Calculated properties

Q: What does r2SCAN+rVV10 give for the (11-20) surface of HgIn4As4Se (R3m)?
A: The ionization potential (IP) is 5.2 eV.

Task: estimate the r2SCAN meta-GGA result for the As1 N50 Ta29 (010) surface (#38).
Answer: ionization potential (IP) 5.0 eV

Q: What does r2SCAN+rVV10 give for the (001) surface of ZnNb5S12 (P2/c)?
A: The ionization potential (IP) is 6.2 eV.

Q: What does r2SCAN+U give for the Cr1 O4 W1 (110) surface (#14)?
A: The ionization potential (IP) is 5.3 eV.